With rev-vdW-DF2, we obtain for adsorbed BHOC(CF$_3$)(CHC(CF$_3$)(O)) on Rh(211) (remark: some starts fell apart, so it may be short-lived) a d$_{min}$(B–Rh), adsorbate B to surface Rh of 2.06 Å, a d$_{min}$(H–Rh), adsorbate H to surface Rh of 1.85 Å, a d$_{min}$(C–Rh), adsorbate C to surface Rh of 2.12 Å, a d$_{min}$(O–Rh), adsorbate O to surface Rh of 2.00 Å, a r(B–H) within the adsorbate of 1.52 Å and a r(B–O) within the adsorbate of 1.39 Å.